MnLa₂O₆ in C2/c, #15; r2SCAN+U; hole effective mass at 8° from the c* axis 2.2 mₑ; valence-band hole effective mass at an angle of 8° to a 2.5 mₑ; b-axis hole effective mass 13 mₑ